PtPb (P63/mmc) by PBEsol => a-axis length 4.2976 Å, cell length c 5.4781 Å [lab value: a = 4.25, c = 5.46 Å (NiAs type (B8))]
fluorine incorporated in place of oxygen in an amorphous In-Zn-O network (In-to-Zn ratio of 1 to 1), at an O site originally bonded to Zn at 1.96 Å, In at 2.02 Å, In at 2.14 Å, Fermi level at the conduction band minimum, against ½F2 and ½O2 by r2SCAN (remark: a learned potential made the glass; not checked against measurements; one site in one model) => energy of formation for charge state +1 -1.60 eV
isolated neutral Li–Pb diatomic system, lowest electronic state found, relative to the separate atoms by scalar-relativistic ωB97M-V (remark: not checked against measurements; lacks spin-orbit coupling, which matters here) => interaction energy at a separation of 0.7 Å 157.5 eV, interaction energy at a separation of 0.8 Å 99.88 eV, interaction energy at a separation of 0.9 Å 64.11 eV, interaction energy at a separation of 1 Å 41.88 eV, interaction energy at a separation of 1.1 Å 27.87 eV, interaction energy at a separation of 1.2 Å 18.86 eV
electron-impact fragmentation of Zr(O)H gas into the cation ZrO⁺ and the atomic anion H⁻ by ωB97M-V//ωB97X-D3(BJ) (remark: not checked against measurements) => thermodynamic threshold energy at 0 K 8.68 eV
isolated neutral Rb–La diatomic system, lowest electronic state found by scalar-relativistic r2SCAN => energy of the HOMO with the atoms 0.35 Å apart -3.98 eV, energy of the HOMO with the atoms 0.4 Å apart -4.18 eV, energy of the HOMO with the atoms 0.45 Å apart -4.13 eV, energy of the HOMO with the atoms 0.5 Å apart -4.56 eV, energy of the HOMO with the atoms 0.6 Å apart -4.38 eV, energy of the HOMO with the atoms 0.7 Å apart -3.08 eV
monoclinic ZrO2 (P21/c), complex of Cl on the O site and H in an interstitial position, charge 0, at a 3-fold site of O, C1 symmetry, local vibrational mode: the 3rd highest of 3 by r2SCAN => harmonic wavenumber ν̃ 911 cm-1, ω_harm (72-site cell, 1 k-point) 903 cm-1, harmonic vibrational frequency with ¹⁸O substituted for ¹⁶O at an O site 2.32 Å from the defect H atom 909 cm-1
splitting of CH3N(C)CH2CH2NCH* into CH3N(C)CH2CH2N* + CH* on the mixed aluminum/nickel-terminated NiAl(110) surface by RPBE//rev-vdW-DF2 (remark: not checked against measurements) => ΔEr (each adsorbed species calculated separately) -0.26 eV
B2H6/Si0.5Ge0.5(100)-p(2×2), bare surface, buckled dimers, coverage 0.82 per nm², intact by r2SCAN+rVV10 (remark: this method missed its lab check; one random arrangement of the alloy) => electronic adsorption energy ΔE_ads, exothermic negative -0.41 eV
the gas-phase dissociative electron attachment e⁻ + B(O)Me → BMe + O⁻ by ωB97M-V//ωB97X-D3(BJ) (remark: not checked against measurements) => thermodynamic threshold energy at 0 K 7.76 eV
SiH2(NEt2)2 adsorbed on amorphous HfO2 with 6.7 OH per nm², coverage 0.42 per nm², intact by r2SCAN+rVV10 (remark: one small patch, and a learned potential made the glass) => Q_Bader(adsorbate), net 0.04 e, vacuum level shift upon adsorption -0.17 eV
one Sc atom on free-standing monolayer 1H-WS2 with one S vacancy in the upper face by HSE06+rVV10 on r2SCAN+rVV10 geometries (remark: not checked against measurements) => top-to-bottom penetration barrier (Eb) from the as-landed adsorbed state 6.23 eV, Eb(bottom→top) through the sheet, referenced to the landing site 3.76 eV
gaseous Ti(NH2)(NMe2), name: amido(dimethylamido)titanium by ωB97M-V//ωB97X-D3(BJ) (remark: not checked against measurements) => VDE of the anion 0.40 eV
ZnF2(110), reaction Zn(TMEDA)* + 2 F* → Zn vacancy + ZnF2(TMEDA)(g) (TMEDA = tetramethylethylenediamine) at a top Zn atom (originally bonded to 5 F), 1.65 nm² cell by RPBE//r2SCAN+rVV10 (remark: not checked against measurements) => desorption energy (E_des) of the etch product 1.02 eV
CHCHCHCCCHO adsorbate on Ru(10-11) by rev-vdW-DF2 => adsorbate net charge from Bader charge analysis -1.25 e, adsorption-induced work function change at a coverage of one adsorbate per 0.93 nm² -0.71 eV, upper end of the adsorbate's harmonic vibrational spectrum 3049 cm-1
amorphous phase of In-Ga-Zn-O with 3:1:1 cation stoichiometry, O atom (bonded to 2 In and 1 Ga; 3.51 Å from the defect) at interstitial H (charge +1; as a hydroxyl; nearest metals Zn at 2.5 Å, In at 2.7 Å, Zn at 2.7 Å, In at 2.8 Å and Zn at 2.8 Å) by LAK on r2SCAN geometries (remark: such values missed their lab check; a learned potential made the glass) => electric quadrupole coupling constant C_Q of the O-17 nucleus 3.50 MHz
TiN(100) (clean surface), reaction RuO4 → RuO3* + O* at a full inhibitor layer of pivalic acid (bound by tBuCOOH → C5H9O2* + ½ H2; 3.9 per nm²), 1.78 nm² cell, gas at 10 Pa by transition-state theory on rev-vdW-DF2//r2SCAN+rVV10 (remark: not checked against measurements; each molecule is taken to wait as the bound ion; from a constrained structure, not a true saddle; its electronic state is in doubt; the adsorbed precursor is ionized, so this holds only at about one per cell; the reference layer relaxed to a lower form; the top may be a constrained point on the way into the layer; with estimated vibrations) => log10 of the net turnover frequency in s⁻¹ at 150 °C, neglecting competing reactions -9.2, log10 of the net turnover frequency in s⁻¹ at 250 °C, neglecting competing reactions -7.3, log10 of the net turnover frequency in s⁻¹ at 350 °C, neglecting competing reactions -6.0
a-SiN:H with 20 at.% H (Si44N62H26 model), reaction Si-H + CH3OH → Si-OCH3 + H2 of one molecule with one Si-H bond, at one 1.47 Å bond picked as typical, with the attacked Si bonded to H at 1.47, N at 1.69, N at 1.70 and N at 1.71 Å, and the leaving H to 1 Si by rev-vdW-DF2 on r2SCAN+rVV10 geometries (remark: the same calculation in r2SCAN+rVV10 missed its lab check on reaction energies; the glass is a bond-switching model) => ΔEr (free gas + empty glass → reacted glass + free gaseous byproduct, < 0 if favorable) -0.30 eV
low-density a-InGaZnO4 (ρ = 5.53 g/cm³), In atom (with a share of the trapped electrons; neighbours O at 2.14, 2.18 and 2.22 Å; nearest metal In at 3.05 Å; 4.12 Å from the defect) at interstitial H (charge -1; as a hydroxyl; nearest metals Ga at 2.4 Å, Ga at 2.5 Å, Zn at 2.5 Å, Zn at 2.7 Å and In at 2.9 Å) by r2SCAN (remark: not checked against measurements; a learned potential made the glass; metals trap two of the electrons, and in HSE06 such forms are almost never as stable as charge +1; includes a lasting rearrangement of the glass; without the cell's charged background, about 0.2 eV higher per unit of positive charge; with the core hole its sign may differ) => initial-state In 1s core-level binding energy shift relative to the In average in the defect-free film 0.46 eV, initial-state In 1s core-level binding energy shift relative to the same atom in the defect-free structure 0.18 eV
gas-phase dissociation HNMe2 → CH2NHMe + H, parent molecule: dimethylamine by B2GP-PLYP-D3(BJ)//ωB97X-D3(BJ) (remark: not checked against measurements) => bond dissociation energy (BDE) at 0 K 3.80 eV
Ru on Hf's site in free-standing monolayer 1T-HfS2 by r2SCAN+rVV10 (remark: not checked against measurements) => formation energy when neutral (from hcp Ru and hcp Hf) 5.27 eV
gas-phase dissociative ionization e⁻ + Ta(NtBu)(OH) → Ta(NtBu) + OH⁺ + 2 e⁻ by PBE0-D3(BJ)//ωB97X-D3(BJ) (remark: not checked against measurements) => thermodynamic threshold energy at 0 K 18.06 eV
SiHF* ⟶ SiH* + F* dissociation on the mixed Ru/Si-terminated (110) facet of RuSi (CsCl type) by optB88-vdW//rev-vdW-DF2 (remark: not checked against measurements) => ΔEr (each adsorbed species calculated separately) 0.68 eV
a C dangling bond (backed by three Si) with added H near the interface of SiO2 on the polar faces of 4H-SiC (model 3), 0.9 Å into the 4H-SiC from interface 2, the C face, (000-1), of 4H-SiC against SiO2 by r2SCAN (remark: one site in one model; a lower structure may be missing; the same calculation in HSE06 missed its lab check) => reaction energy ΔE for passivation with H2 molecules as the atom reservoir (ΔE < 0 if exothermic, EF at midgap in 4H-SiC) -2.07 eV
4H-SiC (P63mc), Hg on the Si site, on the hexagonal site of Si, net spin 1 μB at charge -1 and 0 μB at charge -2 by r2SCAN (remark: such energies were too low in their lab check) => Eem for electron capture at q = -1 (vertical, if radiative) 1.06 eV, vertical optical transition energy for electron ionization at q = -2 1.56 eV, vertical photoluminescence energy for hole capture at charge -2 1.05 eV, vertical photoionization energy for hole emission from charge state -1 1.55 eV
Σ5 (210)[001] symmetric tilt grain boundary in rutile SnO2 by PBEsol (remark: not checked against measurements; may depend on the cell's size) => interfacial work of separation 1.45 J m⁻²
isolated neutral Cu–Ag diatomic system, lowest electronic state found, spin-unrestricted by scalar-relativistic r2SCAN => N↑ − N↓ at 0.8 Å separation 0.00, N↑ − N↓ at 0.9 Å separation 0.00, N↑ − N↓ at 1 Å separation 2, N↑ − N↓ at 1.1 Å separation 0.00, N↑ − N↓ at 1.2 Å separation 0.00, N↑ − N↓ at 1.3 Å separation 0.00
CuAl (C2/m), off-center N on Cu's site, the 4i Cu site whose nearest neighbor is Al at 2.38 Å, cell with β = 125° by RPBE (remark: not checked against measurements) => E_f − E_f,min for N sites, Cu-rich limit bounded by zero native defect formation energy 0.00 eV, E_f − E_f,min for N sites, Al-rich limit bounded by zero native defect formation energy 0.00 eV, E_f − E_f,min for N sites at mid-range chemical potentials 0.00 eV
Be-doped m-ZrO2 (P21/c), 3.12 cat% Be, with 1.56% compensating O vacancies, clamped to the polar phase's (001) plane at +2% biaxial strain, in its own lowest orientation, one quasi-random Zr31BeO63 cell by LDA (remark: not checked against measurements) => average low-frequency dielectric constant at constant strain 19.0, εzz(0) at fixed strain, z along the film normal, long and twofold axes perpendicular to z 21.2, ε∞ (mean) 5.19, lowest principal static dielectric constant at constant strain 16.1, median principal value of the static relative permittivity tensor, constant strain 19.8, largest principal static relative permittivity ε^S 21.2
AsCl3 on hydroxylated α-Al2O3(0001) with 15.3 bridging OH per nm², coverage 0.73 per nm², intact by RPBE-D3//r2SCAN+rVV10 (remark: not checked against measurements) => electronic adsorption energy ΔE_ads, exothermic negative -0.83 eV
the aqueous cleavage of the Si-C bond of Si(CH2SiH3)(OH)2-CH2SiH3 (a cluster model of SiC or SiCO) by OH⁻, 3 further explicit waters, etchant at 1 mol/L, associative path by ωB97M-V/SMD//B3LYP-D4 (remark: this method missed its lab check) => gas-phase electronic term ΔE‡_gas of the Gibbs energy of activation at 25 °C 55.9 kJ mol⁻¹, implicit-solvent correction to the activation free energy at 25 °C 51.1 kJ mol⁻¹, zero-point correction to the Gibbs free energy barrier at 25 °C 0.1 kJ mol⁻¹, thermal enthalpy component of the free energy barrier at 25 °C -3.6 kJ mol⁻¹, −TΔS contribution to ΔG‡ at 25 °C 7.4 kJ mol⁻¹
gas-phase ion-pair formation e⁻ + 2-C4F8 → CF3CFCCF3⁺ (rearranged) + F⁻ + e⁻, parent molecule: (E)-octafluoro-2-butene by PBE0-D3(BJ)//ωB97X-D3(BJ) (remark: not checked against measurements) => thermodynamic threshold energy at 0 K 9.83 eV
elementary step Zn(C2H5)F* + * → Zn(C2H5)* + F* on Rh(111) by harmonic transition-state theory on rev-vdW-DF2 (remark: this method missed its lab check on barriers) => log10 kf(200 °C) in s⁻¹ 10.4, log10 kf(300 °C) in s⁻¹ 10.8, log10 kf(400 °C) in s⁻¹ 11.2, log10(k_rev/s⁻¹) at 300 °C, per site at unit coverages 12.0, reactive sticking coefficient at 300 °C (log10) 0.0